Calculated properties

At the HSE06 level, tetragonal F₄SrTl₂ (I4/mmm) shows a theoretical VBM–CBM gap of 4.28 eV.

At the r²SCAN level, orthorhombic As₂Ge₂S₇ (Fdd2) shows a static dielectric constant κ of 5.0.

At the GGA-PBEsol level, the (112̄2) facet of hexagonal N₆Ta₄Ti (P6₃22) shows a work function of 4.25 eV.

At the r²SCAN level, the (110) facet of cubic TcW₃ (Fm3̄m) shows a work function of 4.88 eV.

At the r2SCAN+rVV10 level, the (0001) facet of beta-indium(II) selenide (P6₃/mmc) shows an E_surf of 0.13 J m⁻².

According to r²SCAN, the (210) facet of cubic Ba₄Nb₃O₁₂Sc (Im3̄m) has an E_surf of 1.33 J m⁻².

According to r²SCAN, ZnGa2SiN4 (Pmn21) has a heat of formation of -0.80 eV per atom.

According to r²SCAN, tetragonal O₄Sr₃Y (I4/mmm) has a magnetic moment of 0.00 Bohr magnetons per atom.

According to isotropic Eliashberg theory in r2SCAN, rhombohedral BeCu₂Sr (R3̄m) has a superconducting Tc within the isotropic approximation to Eliashberg theory of 0.6 K.

According to r2SCAN+rVV10, rhombohedral K₃S₃SbSe (R3c) has a heat of formation of -1.07 eV per atom.

At the r²SCAN level, the (11-20) surface of SnGeSiO6 (P312) shows an E_surf of 1.57 J m⁻².

At the r²SCAN level, tetragonal Au₇Cu₄Ge (P4/mmm) shows an rms Fermi velocity of 9.68 10⁵ m/s, a Drude plasma frequency for E ∥ a of 6.92 eV, a Drude plasma frequency for E ∥ b of 6.92 eV and a c-axis plasma frequency of 6.56 eV.